Pb6Sn2Se3Te5 (Amm2), neutral Pb interstitial, 32-atom cell, from the pure elements
functional: HSE06
remark: doubtful: it includes the strain energy of another functional's geometry
formation energy: 2.36 eV